Computed values

r2SCAN meta-GGA gives Si on Ga's site with added H near the interface of SiO2 on the polar faces of GaN (3.3 Å deep in GaN, interface 1, Ga-face (0001) GaN/SiO$_2$) (remark: one site in one model; its depth differs with its charge; the same calculation in HSE06 missed its lab check) a transition level above valence band of GaN (+2/+1) of 1.57 eV and a transition level above valence band of GaN (+1/0) of 2.09 eV.